Relaxed structures from a DFT study of these cases:
- N on O's site with added F near the interface of amorphous HfO2 on amorphous In2O3
- N on O's site near the interface of amorphous HfO2 on amorphous In2O3

They can include metastable forms and reference structures, such as a clean host or a free molecule. Learned potentials proposed many of the starting structures, and made any amorphous part.

A periodic cell (Hf40In52NO157, charge +6, net moment 1 μB), relaxed in r2SCAN:
250
Lattice="11 0 0 0 11 0 0 0 26.2338" pbc="T T T"
O 10.882 9.509 0.001
Hf 5.388 5.509 0.108
Hf 7.734 8.221 0.221
O 9.513 7.215 0.281
O 5.828 9.508 0.293
O 10.886 4.539 0.377
In 9.784 0.239 0.638
O 1.024 0.87 0.584
O 3.766 6.493 0.61
O 7.701 0.958 0.698
In 1.661 5.691 0.719
O 2.681 3.689 0.983
O 2.728 9.726 1.136
In 4.275 8.371 1.347
In 5.787 0.395 1.427
In 0.694 2.897 1.372
O 3.857 1.321 1.614
O 8.656 9.494 1.647
In 7.898 2.938 1.787
O 6.647 7.436 1.844
O 5.634 4.633 1.897
In 10.628 8.415 1.922
O 9.808 1.99 1.979
O 1.334 7.263 2.184
In 2.144 0.199 2.469
In 4.235 3.155 2.634
O 6.26 2.1 2.77
O 0.896 4.732 2.834
O 0.2 10.215 3.124
O 8.237 4.491 3.199
O 1.341 1.984 3.266
In 6.546 5.886 3.296
O 4.187 7.675 3.35
In 7.428 8.982 3.29
O 5.746 10.276 3.312
In 10.116 5.426 3.631
O 9.606 7.463 3.581
In 2.411 6.529 3.764
In 10.35 1.393 3.919
O 3.469 4.61 4.077
O 2.707 10.585 4.498
In 6.261 0.974 4.61
O 4.253 2.068 4.568
In 1.57 3.647 4.566
O 6.797 7.462 4.656
O 8.416 1.4 4.808
O 10.356 3.46 4.851
In 4.269 9.145 4.857
In 0.83 9.594 5.064
O 8.138 9.671 5.126
O 6.298 4.94 5.207
In 8.184 3.59 5.295
O 2.292 8.062 5.323
O 1.167 5.637 5.475
In 8.833 7.725 5.635
O 10.979 0.514 5.707
O 9.104 5.62 5.679
In 4.695 3.727 5.778
In 3.225 0.943 6.074
O 6.54 2.542 6.111
O 5.159 10.797 6.131
O 1.928 2.697 6.397
In 5.859 6.582 6.419
In 9.053 10.938 6.435
O 10.431 8.884 6.548
In 10.69 4.848 6.815
O 4.616 8.197 6.817
In 2.455 6.723 6.955
O 4.112 5.345 7.075
O 7.357 7.722 7.372
In 0.429 1.68 7.511
O 4.228 2.328 7.552
O 2.019 10.956 7.575
O 9.846 3.116 7.656
In 5.93 9.576 7.834
O 7.537 0.129 7.929
In 6.171 1.698 7.984
O 1.441 5.008 8.132
O 10.199 0.147 8.339
In 0.531 9.465 8.43
In 3.007 3.735 8.468
O 1.442 7.631 8.504
O 9.628 5.858 8.554
O 6.954 3.322 8.976
In 8.526 7.529 9.038
O 4.956 0.091 9.195
O 1.604 2.216 9.295
In 2.849 0.48 9.468
In 8.918 3.826 9.452
In 0.506 6.095 9.629
O 7.186 9.255 9.647
O 9.936 8.854 9.825
In 8.752 10.868 9.886
O 4.438 8.447 9.954
O 4.145 4.159 10.145
N 4.173 7.229 10.215
O 1.562 10.057 10.273
O 10.571 4.451 10.599
O 9.484 1.784 10.672
In 5.884 3.358 10.797
O 2.997 6.957 10.781
O 5.176 6.543 10.869
In 0.479 2.631 11.017
O 8.158 6.987 11.194
In 6.474 8.153 11.205
In 5.212 0.155 11.319
O 3.473 1.19 11.413
O 6.735 1.485 11.363
O 7.701 4.187 11.421
O 0.593 6.974 11.529
In 1.898 8.694 11.723
O 1.913 4.102 11.871
In 3.664 5.19 11.946
In 9.817 8.224 11.874
O 8.743 10.15 12.106
In 8.37 2.396 12.406
O 5.708 9.537 12.482
O 0.78 1.601 12.845
O 4.722 3.601 12.892
In 0.44 5.33 12.923
In 8.329 5.42 12.968
In 2.896 2.376 13.106
O 9.937 3.92 13.214
O 0.329 9.135 13.151
O 3.154 9.029 13.323
O 9.63 6.94 13.528
In 10.356 10.888 13.477
In 7.313 9.818 13.74
O 3.878 6.081 13.915
O 9.247 1.497 14.073
O 7.175 3.055 14.112
O 1.554 3.85 14.357
O 6.861 5.651 14.364
O 3.706 0.994 14.498
Hf 0.045 2.613 14.72
Hf 4.286 8.028 14.655
In 2.272 10.443 14.702
Hf 5.528 4.085 14.755
O 0.875 6.35 14.751
O 6.26 8.151 14.772
O 9.045 9.369 14.807
O 6.977 0.241 15.188
O 0.537 0.503 15.209
Hf 10.548 7.874 15.258
Hf 2.508 5.394 15.536
O 1.301 8.839 15.684
Hf 7.97 2.122 15.757
O 9.58 3.544 15.797
O 3.672 3.741 15.778
O 3.952 9.692 15.967
Hf 4.953 0.601 16.216
O 9.181 6.435 16.203
Hf 7.147 6.771 16.193
O 5.931 2.549 16.257
O 3.439 7.131 16.259
O 5.731 5.317 16.52
O 0.905 2.468 16.63
O 9.278 0.801 16.664
Hf 8.267 10.054 16.699
O 9.994 8.966 17.048
O 7.142 8.434 17.277
Hf 9.318 4.72 17.398
O 1.913 4.998 17.378
Hf 2.375 8.508 17.4
Hf 0.21 0.78 17.475
O 6.352 10.92 17.536
O 3.603 1.061 17.563
O 7.983 3.183 17.626
Hf 2.614 3.039 17.668
Hf 6.222 4.04 17.998
O 1.43 10.255 18.024
O 0.861 7.376 18.081
O 7.582 5.683 18.165
O 4.435 3.36 18.52
O 10.673 4.443 18.752
O 8.541 10.107 18.823
O 1.544 1.626 18.948
O 10.114 1.495 19.05
Hf 10.28 8.561 19.045
Hf 6.511 9.666 19.107
O 3.292 8.983 19.177
Hf 1.319 5.758 19.371
Hf 2.95 0.088 19.452
O 5.858 7.843 19.49
O 2.168 3.827 19.616
O 3.248 6.201 19.617
O 9.048 7.242 19.792
O 4.974 10.727 19.907
O 6.134 4.49 20.049
Hf 0.248 2.9 20.143
Hf 7.151 6.41 20.238
Hf 8.946 0.537 20.433
O 10.573 9.971 20.404
Hf 4.125 3.633 20.508
O 7.227 1.763 20.578
O 0.508 7.488 20.575
Hf 4.068 7.611 20.614
O 3.674 1.668 20.793
O 7.201 10.211 21.015
O 0.344 4.919 21.139
O 8.484 5.118 21.228
O 2.014 10.665 21.233
O 9.597 2.451 21.313
Hf 5.656 0.758 21.551
O 5.505 6.605 21.616
Hf 7.5 3.463 21.786
Hf 9.907 6.527 21.849
O 3.225 4.688 21.935
Hf 0.909 9.08 21.856
O 1.106 2.429 21.966
O 7.84 7.564 21.961
O 5.407 2.842 22.111
O 2.786 7.968 22.129
O 9.277 0.123 22.381
O 10.032 8.511 22.662
O 4.276 10.888 22.731
Hf 2.512 1.052 22.823
Hf 8.047 9.53 22.872
Hf 1.341 4.43 22.994
O 6.532 4.74 23.199
O 0.564 6.415 23.216
Hf 10.254 1.74 23.269
O 6.78 0.291 23.473
O 8.247 2.739 23.457
Hf 4.475 4.365 23.546
Hf 6.636 6.74 23.454
O 6.193 8.779 23.663
O 0.827 0.508 23.764
O 3.011 2.804 23.782
O 9.07 6.29 23.869
O 1.195 8.963 23.904
O 10.773 3.623 23.951
Hf 2.663 7.268 24.13
O 4.698 6.336 24.196
O 2.545 5.209 24.423
Hf 5.04 10.276 24.543
Hf 10.465 7.862 24.728
O 8.6 9.043 24.791
O 3.14 0.425 24.858
O 9.371 1.112 25.013
Hf 7.422 1.729 25.009
O 3.551 8.884 25.015
In 9.392 4.691 25.199
O 4.96 3.808 25.441
O 6.895 6.583 25.548
O 5.491 1.094 25.561
O 1.245 7.257 25.636
Hf 1.766 10.128 25.576
In 3.534 2.233 25.867
O 7.816 3.597 26.033

A periodic cell (Hf40In52NO157, charge +7), relaxed in r2SCAN:
250
Lattice="11 0 0 0 11 0 0 0 26.2338" pbc="T T T"
O 10.87 9.513 -0.001
Hf 5.385 5.506 0.098
Hf 7.728 8.226 0.216
O 9.504 7.217 0.277
O 5.813 9.516 0.3
O 10.871 4.543 0.386
In 9.768 0.241 0.644
O 1.003 0.877 0.583
O 3.76 6.48 0.604
O 7.682 0.966 0.709
In 1.657 5.686 0.703
O 2.671 3.687 0.981
O 2.705 9.738 1.129
In 4.24 8.372 1.312
In 5.769 0.398 1.433
In 0.679 2.898 1.37
O 3.845 1.326 1.622
O 8.656 9.5 1.643
In 7.879 2.943 1.784
O 6.654 7.449 1.835
O 5.64 4.631 1.886
In 10.634 8.416 1.912
O 9.789 1.994 1.991
O 1.343 7.266 2.161
In 2.124 0.205 2.462
In 4.226 3.169 2.615
O 6.244 2.11 2.784
O 0.897 4.734 2.834
O 0.196 10.213 3.128
O 8.237 4.487 3.199
O 1.326 1.987 3.266
In 6.564 5.9 3.262
O 4.185 7.683 3.322
In 7.421 9.007 3.278
O 5.739 10.295 3.337
In 10.115 5.413 3.622
O 9.64 7.451 3.572
In 2.407 6.542 3.747
In 10.33 1.414 3.926
O 3.461 4.628 4.058
O 2.716 10.588 4.484
In 6.253 1.004 4.624
O 4.241 2.094 4.586
In 1.567 3.648 4.559
O 6.833 7.47 4.625
In 4.278 9.157 4.819
O 8.39 1.446 4.855
O 10.357 3.464 4.872
In 0.839 9.602 5.061
O 8.179 9.689 5.102
O 6.286 4.954 5.166
In 8.151 3.611 5.301
O 2.298 8.06 5.324
O 1.16 5.635 5.477
In 8.869 7.734 5.593
O 10.991 0.536 5.697
In 4.66 3.778 5.739
O 9.09 5.617 5.683
In 3.223 0.946 6.057
O 5.175 10.842 6.149
O 6.461 2.596 6.157
O 1.978 2.716 6.391
In 5.893 6.594 6.377
In 9.088 10.939 6.431
O 10.458 8.879 6.563
O 4.668 8.212 6.742
In 10.681 4.824 6.805
In 2.425 6.704 6.941
O 4.121 5.329 7.088
O 7.401 7.723 7.323
In 0.452 1.703 7.511
O 2.023 10.961 7.536
O 9.839 3.107 7.685
O 4.131 2.145 7.825
In 6.005 9.56 7.766
O 7.572 0.136 7.906
In 6.156 1.657 7.988
O 1.454 4.993 8.128
O 10.248 0.138 8.329
In 0.619 9.479 8.434
In 3.052 3.78 8.529
O 9.658 5.831 8.543
O 1.476 7.605 8.549
In 8.614 7.541 8.959
O 6.933 3.227 9.056
O 5.027 10.93 9.245
In 2.984 0.606 9.337
O 1.598 2.252 9.3
O 4.395 8.254 9.448
In 8.881 3.833 9.465
In 0.515 6.042 9.641
O 7.27 9.213 9.564
O 10.013 8.862 9.844
In 8.784 10.849 9.833
O 4.258 4.395 10.137
O 1.764 10.114 10.206
N 4.329 7.422 10.311
O 10.545 4.416 10.611
O 9.5 1.675 10.731
O 5.341 6.802 10.783
O 3.209 7.112 10.847
In 5.82 3.267 10.862
In 0.474 2.596 11.03
O 8.278 6.875 11.112
O 3.638 1.433 11.284
In 6.866 8.304 11.315
In 5.173 0.106 11.363
O 7.673 4.139 11.446
O 6.713 1.416 11.455
O 0.732 6.957 11.531
In 1.867 8.8 11.707
O 1.925 4.139 11.822
In 9.887 8.125 11.857
In 3.666 5.221 11.969
O 8.526 9.879 12.116
In 8.357 2.357 12.404
O 5.608 9.413 12.455
O 0.844 1.594 12.858
O 4.732 3.637 12.907
In 0.462 5.317 12.945
In 8.34 5.343 13.005
In 2.913 2.392 13.088
O 0.288 9.172 13.077
O 9.965 3.879 13.212
O 3.101 9.102 13.319
O 9.666 6.874 13.523
In 10.242 10.793 13.604
In 7.198 9.777 13.824
O 3.821 6.138 13.874
O 9.243 1.474 14.062
O 7.201 3.066 14.132
O 1.572 3.855 14.335
O 6.856 5.657 14.376
O 3.728 0.994 14.466
Hf 4.232 8.053 14.632
Hf 0.064 2.599 14.699
In 2.25 10.485 14.724
Hf 5.541 4.069 14.781
O 0.854 6.32 14.802
O 6.204 8.136 14.797
O 9.015 9.331 14.825
O 6.962 0.245 15.206
O 0.5 0.492 15.219
Hf 10.524 7.819 15.309
Hf 2.51 5.389 15.552
O 1.265 8.838 15.663
Hf 7.975 2.116 15.774
O 9.59 3.52 15.799
O 3.677 3.739 15.766
O 3.918 9.709 15.963
Hf 4.94 0.607 16.233
O 9.155 6.412 16.208
Hf 7.117 6.755 16.221
O 3.424 7.143 16.242
O 5.933 2.539 16.267
O 5.712 5.299 16.536
O 0.925 2.459 16.61
O 9.272 0.784 16.663
Hf 8.257 10.041 16.736
O 9.966 8.933 17.066
O 7.118 8.429 17.277
Hf 9.313 4.701 17.401
O 1.918 4.994 17.384
Hf 2.348 8.515 17.392
Hf 0.201 0.796 17.489
O 6.331 10.914 17.547
O 3.583 1.063 17.565
O 7.981 3.17 17.634
Hf 2.605 3.037 17.687
Hf 6.219 4.028 18.021
O 1.409 10.26 18.013
O 0.844 7.369 18.068
O 7.572 5.674 18.168
O 4.428 3.353 18.525
O 10.672 4.439 18.747
O 8.524 10.105 18.833
O 1.529 1.631 18.954
O 10.095 1.504 19.052
Hf 10.27 8.554 19.062
Hf 6.488 9.666 19.126
O 3.268 8.982 19.166
Hf 1.311 5.759 19.377
Hf 2.932 0.084 19.463
O 5.843 7.84 19.487
O 2.158 3.826 19.624
O 3.237 6.2 19.617
O 9.032 7.24 19.798
O 4.951 10.718 19.921
O 6.12 4.49 20.059
Hf 0.233 2.905 20.158
Hf 7.136 6.412 20.25
Hf 8.931 0.543 20.442
O 10.562 9.975 20.406
Hf 4.112 3.632 20.517
O 7.21 1.766 20.578
O 0.5 7.486 20.569
Hf 4.053 7.612 20.613
O 3.659 1.668 20.795
O 7.186 10.216 21.021
O 0.33 4.918 21.14
O 8.471 5.116 21.23
O 1.999 10.666 21.235
O 9.581 2.453 21.319
Hf 5.642 0.761 21.562
O 5.489 6.611 21.617
Hf 7.487 3.463 21.793
O 3.211 4.692 21.938
Hf 9.894 6.523 21.855
Hf 0.897 9.078 21.858
O 1.091 2.429 21.972
O 7.825 7.565 21.963
O 5.392 2.842 22.117
O 2.773 7.97 22.127
O 9.265 0.125 22.386
O 10.02 8.51 22.658
O 4.259 10.887 22.735
Hf 2.498 1.054 22.829
Hf 8.036 9.532 22.877
Hf 1.329 4.431 23.001
O 6.518 4.743 23.198
O 0.556 6.418 23.213
Hf 10.238 1.742 23.28
O 6.764 0.297 23.474
O 8.232 2.74 23.462
Hf 4.462 4.365 23.547
Hf 6.622 6.744 23.456
O 6.184 8.782 23.673
O 0.814 0.512 23.776
O 2.993 2.808 23.783
O 9.061 6.292 23.868
O 1.185 8.967 23.901
O 10.758 3.627 23.957
Hf 2.652 7.27 24.13
O 4.686 6.336 24.197
O 2.532 5.21 24.431
Hf 5.027 10.28 24.547
Hf 10.455 7.865 24.726
O 8.597 9.052 24.79
O 3.13 0.429 24.859
O 9.353 1.115 25.022
Hf 7.405 1.735 25.014
O 3.54 8.883 25.024
In 9.379 4.699 25.205
O 4.952 3.803 25.438
O 6.89 6.587 25.544
O 5.477 1.096 25.566
O 1.233 7.26 25.631
Hf 1.746 10.138 25.569
In 3.521 2.234 25.866
O 7.799 3.606 26.033

A periodic cell (Hf40In52NO157, charge +5), relaxed in r2SCAN:
250
Lattice="11 0 0 0 11 0 0 0 26.2338" pbc="T T T"
O 10.886 9.502 0.009
Hf 5.397 5.505 0.125
Hf 7.735 8.213 0.225
O 9.515 7.206 0.283
O 5.832 9.496 0.296
O 10.896 4.535 0.384
In 9.791 0.234 0.638
O 1.034 0.861 0.587
O 3.772 6.49 0.616
O 7.71 0.946 0.696
In 1.664 5.696 0.744
O 2.687 3.684 0.984
O 2.74 9.719 1.141
In 5.797 0.383 1.433
In 0.704 2.893 1.381
In 4.285 8.361 1.374
O 3.863 1.31 1.612
O 8.651 9.48 1.651
In 7.905 2.927 1.802
O 6.641 7.407 1.847
O 5.643 4.615 1.906
In 10.622 8.41 1.94
O 9.818 1.98 1.976
O 1.336 7.271 2.202
In 2.151 0.19 2.48
In 4.242 3.133 2.645
O 6.271 2.074 2.778
O 0.908 4.742 2.843
O 0.2 10.213 3.13
O 8.247 4.477 3.209
O 1.354 1.984 3.268
In 6.56 5.855 3.319
In 7.427 8.948 3.298
O 5.746 10.251 3.305
O 4.176 7.659 3.367
In 10.116 5.419 3.647
O 9.58 7.457 3.588
In 2.399 6.519 3.797
In 10.359 1.384 3.921
O 3.484 4.584 4.078
O 2.705 10.577 4.502
In 6.273 0.929 4.625
O 4.268 2.026 4.568
In 1.573 3.646 4.585
O 6.78 7.436 4.676
O 8.43 1.377 4.808
O 10.364 3.451 4.825
In 4.261 9.121 4.878
In 0.827 9.596 5.083
O 8.103 9.665 5.128
O 6.341 4.904 5.233
In 8.225 3.558 5.35
O 2.278 8.064 5.34
O 1.206 5.631 5.492
O 10.973 0.511 5.713
O 9.129 5.625 5.69
In 8.806 7.723 5.669
In 4.726 3.688 5.768
In 3.23 0.919 6.094
O 6.563 2.49 6.116
O 5.144 10.734 6.15
O 1.932 2.688 6.411
In 9.036 10.915 6.448
In 5.868 6.538 6.459
O 10.391 8.913 6.543
O 4.573 8.13 6.827
In 10.721 4.922 6.854
In 2.549 6.766 7.015
O 4.13 5.294 7.056
O 7.336 7.702 7.41
In 0.412 1.686 7.508
O 4.246 2.31 7.516
O 9.842 3.159 7.606
O 2.006 10.95 7.587
In 5.839 9.529 7.932
O 7.509 0.091 7.953
In 6.174 1.681 8.007
O 1.469 5.034 8.146
O 10.168 0.175 8.342
In 3.001 3.708 8.424
In 0.481 9.481 8.444
O 1.383 7.653 8.458
O 9.625 5.899 8.587
O 6.977 3.354 8.921
In 8.452 7.521 9.127
O 4.922 0.118 9.215
O 1.586 2.205 9.289
In 8.942 3.842 9.435
In 2.81 0.459 9.508
In 0.548 6.125 9.652
O 7.113 9.24 9.711
O 9.876 8.881 9.824
N 4.068 7.086 9.859
O 4.397 8.384 9.907
In 8.709 10.875 9.9
O 4.063 3.939 10.17
O 1.508 10.041 10.284
O 10.593 4.466 10.579
O 5.151 6.375 10.649
O 9.484 1.82 10.655
In 5.915 3.427 10.739
O 2.941 6.896 10.721
In 0.489 2.658 11.017
In 6.223 8.069 11.171
In 5.222 0.188 11.337
O 6.742 1.526 11.306
O 8.073 7.076 11.284
O 7.722 4.222 11.393
O 3.408 1.082 11.486
O 0.542 7.001 11.542
In 1.978 8.637 11.671
O 1.923 4.126 11.899
In 3.689 5.229 11.871
In 9.811 8.281 11.885
O 8.782 10.226 12.108
In 8.372 2.428 12.394
O 5.722 9.566 12.491
O 0.775 1.642 12.848
O 4.718 3.634 12.88
In 0.448 5.356 12.929
In 8.329 5.491 12.925
In 2.907 2.41 13.089
O 0.377 9.176 13.135
O 9.927 3.963 13.209
O 3.17 8.996 13.328
In 10.391 10.928 13.445
O 9.637 6.986 13.545
In 7.339 9.812 13.705
O 3.927 6.067 13.946
O 9.253 1.523 14.065
O 7.151 3.044 14.09
O 1.547 3.875 14.379
O 6.899 5.643 14.375
O 3.694 1.013 14.501
In 2.272 10.438 14.645
Hf 0.044 2.636 14.719
Hf 5.525 4.11 14.731
Hf 4.305 8.025 14.664
O 0.897 6.382 14.751
O 6.28 8.15 14.78
O 9.053 9.386 14.804
O 6.982 0.239 15.174
O 0.552 0.526 15.204
Hf 10.556 7.895 15.255
Hf 2.523 5.409 15.529
Hf 7.964 2.13 15.735
O 1.3 8.872 15.69
O 9.571 3.559 15.791
O 3.674 3.748 15.79
O 3.951 9.704 15.963
Hf 4.947 0.608 16.197
O 5.93 2.561 16.247
O 9.2 6.449 16.218
Hf 7.162 6.779 16.188
O 3.438 7.148 16.273
O 5.734 5.338 16.517
O 0.895 2.487 16.639
O 9.276 0.814 16.66
Hf 8.262 10.068 16.681
O 9.998 8.991 17.049
O 7.157 8.44 17.286
Hf 9.319 4.725 17.395
O 1.923 5.012 17.379
Hf 2.378 8.533 17.387
Hf 0.211 0.785 17.46
O 6.349 10.923 17.526
O 3.606 1.065 17.56
O 7.98 3.19 17.619
Hf 2.619 3.051 17.655
Hf 6.219 4.047 17.981
O 1.421 10.264 18.046
O 0.869 7.392 18.082
O 7.586 5.687 18.168
O 4.439 3.36 18.521
O 10.676 4.449 18.752
O 8.542 10.123 18.821
O 1.55 1.635 18.944
O 10.12 1.499 19.048
Hf 10.286 8.574 19.039
Hf 6.519 9.674 19.096
O 3.3 8.993 19.173
Hf 2.954 0.099 19.445
Hf 1.327 5.767 19.361
O 5.865 7.851 19.492
O 2.173 3.835 19.613
O 3.254 6.205 19.628
O 9.056 7.25 19.793
O 4.981 10.737 19.904
O 6.138 4.495 20.046
Hf 0.256 2.905 20.135
Hf 7.155 6.414 20.231
Hf 8.953 0.54 20.43
O 10.571 9.974 20.412
Hf 4.131 3.638 20.505
O 7.233 1.765 20.581
O 0.514 7.497 20.578
Hf 4.073 7.623 20.612
O 3.676 1.673 20.797
O 7.203 10.212 21.017
O 0.348 4.927 21.137
O 8.488 5.123 21.229
O 2.019 10.668 21.232
O 9.604 2.456 21.311
Hf 5.662 0.76 21.549
O 5.51 6.612 21.614
Hf 7.504 3.467 21.785
Hf 9.912 6.533 21.845
O 3.229 4.686 21.937
Hf 0.912 9.086 21.86
O 1.112 2.436 21.964
O 7.846 7.566 21.963
O 5.414 2.845 22.11
O 2.792 7.975 22.131
O 9.278 0.128 22.383
O 10.036 8.515 22.668
O 4.282 10.891 22.734
Hf 2.517 1.054 22.82
Hf 8.051 9.533 22.872
Hf 1.344 4.434 22.989
O 6.534 4.742 23.198
O 0.572 6.421 23.215
Hf 10.258 1.744 23.265
O 6.786 0.29 23.478
O 8.248 2.74 23.457
Hf 4.478 4.367 23.549
Hf 6.636 6.742 23.452
O 6.195 8.78 23.663
O 0.83 0.509 23.754
O 3.021 2.8 23.786
O 9.081 6.288 23.872
O 1.197 8.963 23.911
O 10.777 3.627 23.951
Hf 2.665 7.266 24.131
O 4.699 6.34 24.193
O 2.551 5.207 24.418
Hf 5.043 10.274 24.546
Hf 10.469 7.86 24.732
O 8.599 9.037 24.796
O 3.142 0.423 24.861
O 9.38 1.113 25.013
Hf 7.43 1.727 25.012
O 3.554 8.884 25.013
In 9.399 4.694 25.209
O 4.967 3.811 25.446
O 6.897 6.577 25.546
O 5.497 1.091 25.565
O 1.249 7.249 25.641
Hf 1.775 10.122 25.586
In 3.541 2.231 25.87
O 7.828 3.59 26.043

A periodic cell (FHf40In52NO157, charge +6), relaxed in r2SCAN:
251
Lattice="11 0 0 0 11 0 0 0 26.2338" pbc="T T T"
O 10.887 9.509 0.008
Hf 5.381 5.508 0.117
Hf 7.744 8.22 0.247
O 9.521 7.222 0.303
O 5.831 9.51 0.302
O 10.884 4.532 0.372
In 9.785 0.239 0.648
O 1.025 0.874 0.583
O 3.759 6.497 0.61
O 7.705 0.96 0.701
In 1.653 5.688 0.747
O 2.684 3.69 0.987
O 2.722 9.739 1.142
In 4.264 8.379 1.336
In 5.791 0.401 1.427
In 0.691 2.895 1.372
O 3.861 1.325 1.619
O 8.67 9.51 1.661
In 7.911 2.951 1.79
O 5.627 4.663 1.917
O 6.675 7.461 1.877
In 10.642 8.427 1.936
O 9.808 1.989 1.989
O 1.348 7.275 2.193
In 2.148 0.208 2.481
In 4.231 3.173 2.631
O 6.26 2.122 2.752
O 0.892 4.736 2.821
O 0.215 10.22 3.134
O 8.234 4.508 3.205
O 1.339 1.992 3.263
In 6.552 5.915 3.317
O 4.197 7.706 3.346
In 7.448 9.011 3.313
O 5.763 10.3 3.324
In 10.123 5.436 3.638
O 9.631 7.472 3.594
In 2.426 6.557 3.776
In 10.354 1.398 3.933
O 3.457 4.643 4.075
O 2.711 10.614 4.52
In 6.255 1.028 4.595
O 4.247 2.111 4.561
In 1.567 3.659 4.558
O 6.827 7.492 4.684
O 8.417 1.411 4.819
O 10.353 3.476 4.838
In 4.283 9.192 4.836
In 0.83 9.61 5.085
O 8.215 9.681 5.133
O 6.292 4.987 5.228
In 8.194 3.614 5.298
O 2.29 8.08 5.332
O 1.143 5.654 5.465
In 8.865 7.735 5.642
O 10.983 0.514 5.717
O 9.1 5.631 5.692
In 4.679 3.784 5.77
In 3.228 0.981 6.097
O 6.55 2.585 6.099
O 5.182 10.873 6.117
O 1.896 2.692 6.376
In 5.854 6.631 6.442
In 9.055 10.977 6.46
O 10.476 8.849 6.597
In 10.698 4.841 6.822
O 4.637 8.269 6.764
In 2.388 6.741 6.961
O 4.096 5.419 7.072
O 7.352 7.795 7.43
In 0.456 1.692 7.549
O 4.23 2.45 7.497
O 9.833 3.101 7.636
O 2.025 10.995 7.633
In 5.91 9.611 7.816
In 6.149 1.706 7.934
O 7.544 0.102 7.981
O 1.473 5.004 8.122
O 10.203 0.177 8.332
In 3.078 3.808 8.529
O 9.745 5.854 8.51
In 0.518 9.472 8.475
O 1.48 7.631 8.611
O 4.907 0.215 9.009
O 6.912 3.276 9.019
In 8.623 7.472 8.969
O 1.656 2.297 9.36
In 8.873 3.772 9.426
In 2.829 0.524 9.542
O 4.957 7.016 9.554
O 3.85 8.873 9.559
In 0.608 5.979 9.733
O 9.774 8.974 9.806
O 6.791 9.368 9.863
In 8.731 10.921 9.898
N 4.026 7.741 9.973
O 4.223 4.199 10.215
O 1.409 10.198 10.345
O 10.424 4.449 10.586
O 9.548 1.767 10.675
In 5.864 3.21 10.878
O 3.295 7.296 10.932
O 8.245 6.894 11.03
In 5.464 10.827 11.023
In 0.491 2.759 11.063
In 6.443 7.799 11.182
O 6.816 1.335 11.304
O 3.77 1.03 11.39
O 7.689 4.074 11.46
O 1.776 4.689 11.494
O 0.553 7.147 11.471
In 1.795 8.845 11.789
In 9.735 8.231 11.856
In 3.694 5.214 11.987
F 5.679 6.078 12
O 8.663 10.117 12.184
In 8.392 2.295 12.377
O 5.618 9.237 12.428
O 1.012 1.7 12.792
O 4.667 3.531 12.94
In 0.417 5.479 12.931
In 8.316 5.285 13.009
In 3.088 2.129 13.066
O 10.039 3.902 13.186
O 0.221 9.073 13.254
O 3.066 9.034 13.389
O 9.607 6.858 13.476
In 7.166 9.7 13.735
In 10.182 10.741 13.7
O 9.343 1.534 14.046
O 3.833 6.062 13.968
O 7.178 2.982 14.082
O 1.666 3.913 14.168
O 6.946 5.533 14.506
O 3.765 0.898 14.575
Hf 0.163 2.654 14.621
Hf 4.249 7.993 14.659
Hf 5.536 4.025 14.805
O 0.828 6.315 14.836
O 6.219 8.064 14.838
O 8.94 9.266 14.828
In 2.27 10.413 14.803
O 6.999 0.187 15.173
O 0.551 0.514 15.162
Hf 10.525 7.839 15.285
Hf 2.505 5.354 15.531
Hf 8.03 2.104 15.731
O 1.266 8.813 15.731
O 9.654 3.513 15.771
O 3.672 3.698 15.815
O 3.954 9.643 16.033
O 9.178 6.414 16.221
Hf 4.983 0.56 16.263
O 5.97 2.511 16.261
Hf 7.129 6.72 16.262
O 3.409 7.106 16.271
O 9.304 0.748 16.623
O 0.991 2.465 16.556
O 5.698 5.267 16.584
Hf 8.244 10.021 16.715
O 9.976 8.932 17.053
O 7.142 8.406 17.326
Hf 9.356 4.688 17.37
O 1.921 4.982 17.392
Hf 2.376 8.481 17.425
Hf 0.234 0.809 17.452
O 3.633 1.041 17.595
O 8.025 3.155 17.587
O 6.392 10.899 17.562
Hf 2.647 3.04 17.678
Hf 6.26 3.994 18.029
O 1.44 10.271 17.993
O 0.85 7.363 18.107
O 7.606 5.639 18.183
O 4.466 3.327 18.542
O 10.688 4.418 18.749
O 8.553 10.093 18.837
O 1.55 1.633 18.933
O 10.122 1.488 19.03
Hf 10.274 8.551 19.055
Hf 6.526 9.639 19.138
O 3.262 8.976 19.212
Hf 1.325 5.745 19.381
Hf 2.953 0.077 19.459
O 5.853 7.822 19.512
O 2.19 3.818 19.633
O 3.247 6.206 19.621
O 9.037 7.24 19.807
O 4.98 10.704 19.914
Hf 0.26 2.89 20.147
O 6.149 4.471 20.073
Hf 7.154 6.394 20.262
Hf 8.962 0.525 20.432
O 10.585 9.964 20.409
Hf 4.136 3.613 20.524
O 7.235 1.752 20.577
O 0.501 7.476 20.595
Hf 4.068 7.598 20.638
O 3.681 1.651 20.803
O 7.211 10.199 21.029
O 0.35 4.905 21.142
O 8.494 5.106 21.244
O 2.013 10.661 21.243
O 9.61 2.433 21.309
Hf 5.666 0.743 21.559
O 5.509 6.591 21.637
Hf 7.506 3.451 21.795
O 3.238 4.683 21.941
Hf 9.912 6.52 21.863
Hf 0.912 9.072 21.868
O 1.116 2.417 21.97
O 7.844 7.551 21.977
O 5.417 2.824 22.125
O 2.785 7.955 22.15
O 9.285 0.113 22.384
O 10.035 8.505 22.676
O 4.283 10.873 22.735
Hf 2.522 1.042 22.828
Hf 8.056 9.522 22.887
Hf 1.351 4.421 22.998
O 6.54 4.731 23.211
O 0.56 6.399 23.228
Hf 10.263 1.726 23.273
O 6.788 0.284 23.477
O 8.262 2.732 23.462
Hf 6.646 6.732 23.477
Hf 4.482 4.361 23.556
O 6.196 8.772 23.67
O 0.837 0.498 23.774
O 3.016 2.799 23.786
O 9.066 6.286 23.887
O 1.198 8.952 23.919
O 10.783 3.61 23.95
O 4.707 6.33 24.214
Hf 2.666 7.261 24.153
O 2.555 5.202 24.423
Hf 5.046 10.269 24.551
Hf 10.467 7.857 24.745
O 8.601 9.037 24.805
O 3.15 0.422 24.86
O 9.377 1.103 25.017
Hf 7.428 1.724 25.014
O 3.554 8.88 25.034
In 9.397 4.673 25.19
O 4.963 3.803 25.453
O 5.497 1.091 25.561
O 6.895 6.586 25.574
O 1.241 7.239 25.647
Hf 1.764 10.137 25.579
In 3.535 2.231 25.873
O 7.818 3.592 26.034
